Calculations on the band of the torsion of CH3 bonded to N (mixed with the skeletal bend at Hf bonded to three N and two O; skeletal bend at N bonded to two C and Hf; one mode per cell) at the reacting site after the step O-H* + HfCp(NMe2)3 → O-Hf(NMe2)3* + CpH on hydroxylated (101) face of α-cristobalite SiO2 with 4.9 OH nm⁻² present as single silanols (1.6 nm² surface cell) with rev-vdW-DF2 (remark: not checked against measurements; the product may have lower forms; less sure, as it couples to atoms that were held) yield an infrared intensity (per cell, field normal to the surface) of 3.5 km/mol.